First-principles data

- ordered In0.5Ga0.25Al0.25P (space group P3m1): B3PW91 calculated band gap 1.96 eV; vs experimental value: In0.5Ga0.25Al0.25P (alloy, F-43m): band gap = 2.25 eV (disordered alloy, at direct-indirect crossover composition)